{"compound": "amorphous oxide with a metal composition of In:Ga:Zn = 4:1:1", "system": "In atom (with a share of the trapped electrons; neighbours O at 2.12, 2.14, 2.20 and 2.63 Å; nearest metal In at 2.69 Å; 2.9 Å from the defect) at interstitial H (charge -1; as a hydroxyl; nearest metals In at 2.4 Å, In at 2.4 Å, In at 2.5 Å, In at 2.9 Å and Ga at 3.0 Å)", "method": "r2SCAN", "remark": "a learned potential made the glass; metals trap two of the electrons, and in HSE06 such forms are almost never as stable as charge +1; includes a lasting rearrangement of the glass", "change in atomic-sphere s occupancy Δns (same atom, with the defect minus without)": 0.12}
{"compound": "a-InGaZnO4 at a low density of 4.75 g/cm³", "system": "Ga atom (with a share of the trapped electrons; neighbours O at 1.82, 1.91 and 2.03 Å; nearest metal Zn at 2.49 Å; 2.35 Å from the defect) at an O vacancy (charge 0; the missing O was bonded to 2 Ga and 1 Zn; nearest metals Ga at 2.1 Å, Ga at 2.4 Å, Zn at 2.6 Å, In at 3.6 Å and In at 3.6 Å)", "method": "r2SCAN", "remark": "a learned potential made the glass", "change in atomic-sphere s occupancy Δns (same atom, with the defect minus without)": 0.09}
{"compound": "amorphous oxide with a metal composition of In:Ga:Zn = 1:1:2", "system": "Ga atom (with a share of the trapped electrons; neighbours O at 1.89, 1.92 and 1.93 Å; nearest metal Ga at 2.47 Å; 1.39 Å from the defect) at an O vacancy (charge 0; the missing O was bonded to 2 Ga and 1 Zn; nearest metals Ga at 1.4 Å, Ga at 1.4 Å, Zn at 2.1 Å, In at 3.1 Å and Zn at 3.2 Å)", "method": "r2SCAN", "remark": "a learned potential made the glass", "change in atomic-sphere s occupancy Δns (same atom, with the defect minus without)": 0.12}
{"compound": "amorphous oxide with a metal composition of In:Ga:Zn = 5:1:6", "system": "In atom (with a share of the trapped electrons; neighbours O at 2.06, 2.13, 2.25 and 2.27 Å; nearest metal Zn at 3.18 Å; 1.96 Å from the defect) at an O vacancy holding one H (charge -1; as H on metal; the missing O was bonded to 1 In, 1 Ga and 1 Zn; nearest metals In at 1.7 Å, In at 2.0 Å, In at 2.3 Å, Zn at 2.3 Å and Zn at 3.7 Å)", "method": "r2SCAN", "remark": "a learned potential made the glass; the structure isn't a minimum in HSE06; metals trap two of the electrons, and in HSE06 such forms are almost never as stable as charge +1", "change in atomic-sphere s occupancy Δns (same atom, with the defect minus without)": 0.06}
{"compound": "amorphous In-Ga-Zn oxide (In:Ga:Zn = 1:3:2)", "system": "In atom (with a share of the trapped electrons; neighbours O at 2.10, 2.22, 2.30 and 2.49 Å; nearest metal Ga at 2.65 Å; 3.44 Å from the defect) at interstitial H (charge -1; as a hydroxyl; nearest metals Ga at 2.4 Å, Zn at 2.5 Å, Zn at 2.5 Å, Zn at 2.7 Å and Ga at 2.7 Å)", "method": "r2SCAN", "remark": "a learned potential made the glass; metals trap two of the electrons, and in HSE06 such forms are almost never as stable as charge +1; includes a lasting rearrangement of the glass", "change in atomic-sphere s occupancy Δns (same atom, with the defect minus without)": 0.15}
{"compound": "indium zinc oxide (amorphous, 5 In per 1 Zn)", "system": "In atom (with a share of the trapped electrons; neighbours O at 2.12, 2.16 and 2.32 Å; nearest metal In at 2.82 Å; 2.87 Å from the defect) at interstitial H (charge -1; as a hydroxyl; nearest metals In at 2.4 Å, In at 2.6 Å, In at 2.6 Å, In at 2.9 Å and In at 3.0 Å)", "method": "r2SCAN", "remark": "a learned potential made the glass; it may ionize in a larger cell; metals trap two of the electrons, and in HSE06 such forms are almost never as stable as charge +1; includes a lasting rearrangement of the glass", "change in atomic-sphere s occupancy Δns (same atom, with the defect minus without)": 0.20}
{"compound": "gallium zinc oxide (amorphous, 1 Ga per 1 Zn)", "system": "Zn atom (with a share of the trapped electrons; neighbours O at 1.99, 2.00 and 2.06 Å; nearest metal Ga at 2.43 Å; 1.84 Å from the defect) at an O vacancy (charge 0; the missing O was bonded to 2 Ga and 1 Zn; nearest metals Ga at 1.4 Å, Zn at 1.8 Å, Ga at 2.1 Å, Ga at 3.3 Å and Zn at 3.3 Å)", "method": "r2SCAN", "remark": "a learned potential made the glass", "change in atomic-sphere s occupancy Δns (same atom, with the defect minus without)": 0.08}
{"compound": "amorphous oxide with a metal composition of In:Ga:Zn = 5:1:3", "system": "In atom (with a share of the trapped electrons; neighbours O at 2.17, 2.19 and 2.27 Å; nearest metal Zn at 2.76 Å; 1.35 Å from the defect) at an O vacancy (charge 0; the missing O was bonded to 2 In and 2 Zn; nearest metals In at 1.4 Å, Zn at 1.8 Å, Zn at 2.6 Å, In at 2.6 Å and Zn at 3.1 Å)", "method": "r2SCAN", "remark": "a learned potential made the glass", "change in atomic-sphere s occupancy Δns (same atom, with the defect minus without)": 0.19}
{"compound": "indium gallium oxide (amorphous, 1 In per 1 Ga)", "system": "In atom (with a share of the trapped electrons; neighbours O at 2.16, 2.20, 2.24, 2.25 and 2.30 Å; nearest metal Ga at 2.95 Å; 3.12 Å from the defect) at an O vacancy holding one H (charge -1; as H on metal; the missing O was bonded to 1 In and 2 Ga; nearest metals Ga at 1.9 Å, Ga at 2.0 Å, In at 2.2 Å, In at 3.1 Å and Ga at 3.2 Å)", "method": "r2SCAN", "remark": "a learned potential made the glass; it may ionize in a larger cell; metals trap two of the electrons, and in HSE06 such forms are almost never as stable as charge +1", "change in atomic-sphere s occupancy Δns (same atom, with the defect minus without)": 0.06}
{"compound": "amorphous oxide with a metal composition of In:Ga:Zn = 4:2:3", "system": "In atom (with a share of the trapped electrons; neighbours O at 2.13, 2.17 and 2.25 Å; nearest metal In at 2.95 Å; 1.88 Å from the defect) at an O vacancy holding one H (charge -1; as H on metal; the missing O was bonded to 3 In and 1 Zn; nearest metals In at 1.9 Å, In at 2.2 Å, In at 2.2 Å, In at 2.4 Å and Zn at 2.9 Å)", "method": "r2SCAN", "remark": "a learned potential made the glass; it may ionize in a larger cell; metals trap two of the electrons, and in HSE06 such forms are almost never as stable as charge +1", "change in atomic-sphere s occupancy Δns (same atom, with the defect minus without)": 0.18}
{"compound": "amorphous oxide with a metal composition of In:Ga:Zn = 1:2:1", "system": "Ga atom (with a share of the trapped electrons; neighbours O at 2.02, 2.06 and 2.12 Å; nearest metal Ga at 2.85 Å; 3.99 Å from the defect) at interstitial H (charge -1; as a hydroxyl; nearest metals Zn at 2.4 Å, Ga at 2.5 Å, Zn at 2.6 Å, Ga at 2.7 Å and Zn at 2.7 Å)", "method": "r2SCAN", "remark": "a learned potential made the glass; it may ionize in a larger cell; metals trap two of the electrons, and in HSE06 such forms are almost never as stable as charge +1", "change in atomic-sphere s occupancy Δns (same atom, with the defect minus without)": 0.29}
{"compound": "indium zinc oxide (amorphous, 1 In per 1 Zn)", "system": "In atom (with a share of the trapped electrons; neighbours O at 2.04, 2.15, 2.29 and 2.29 Å; nearest metal Zn at 2.96 Å; 1.92 Å from the defect) at an O vacancy (charge 0; the missing O was bonded to 4 In; nearest metals In at 1.9 Å, In at 2.1 Å, In at 2.2 Å, In at 2.4 Å and Zn at 3.5 Å)", "method": "r2SCAN", "remark": "a learned potential made the glass; it may ionize in a larger cell", "change in atomic-sphere s occupancy Δns (same atom, with the defect minus without)": 0.10}